Calculated properties

Crystal & Space group & System & Functional & ΔV_rel(Be_i) [Å3] & net cell magnetic moment change ΔM for one added Be atom [Bohr magnetons] \\
\hline
Gd3Y5O12 & No. 1 & Be_i defect & DFT-r2SCAN & 10.7 & 2 \\
Ti7SiN8 & No. 225 & Be_i defect & DFT-r2SCAN & 13.7 & 0.00 \\
Sc2(CN2)3 & No. 167 & Be_i defect & DFT-r2SCAN & -9.7 & 2 \\
beta1-Ni3Si & - & Be_i defect & DFT-r2SCAN & 11.0 & 0.00 \\
ScNi4Ge2 & P42/mnm & interstitial Be & DFT-r2SCAN & 7.8 & 0.00 \\
La2NiO4 & Cmce & interstitial Be & r2SCAN+U & 8.1 & 2 \\